| Compound | System | Method | Remark | Mo 3d5/2 binding energy (referenced to the Fermi level, calibrated to one measured line) [eV] | EB(Mo 3d5/2) − EB(substrate Mo 3d5/2) [eV] | Mo 3d5/2 initial-state shift vs. the substrate line [eV] | Relaxation contribution to the Mo 3d5/2 chemical shift with respect to the substrate peak [eV] |
|---|---|---|---|---|---|---|---|
| p(2×1)-O/Mo(110) (0.5 ML, threefold hollow) | surface Mo atom (bonded to 2 O and 10 Mo, and to O of the adsorbate; 1.1 Å below the adsorbate-free surface's top heavy atom) beside intact adsorbed MoOCl4, coverage = 0.89/nm2 | r2SCAN ΔSCF on r2SCAN+rVV10 geometries | its lab check passed, but had no case like this; partly dissociated, with a bond stretched by over 18%; at best metastable, as a reacted form is lower | 228.45 | 0.55 | 0.69 | -0.14 |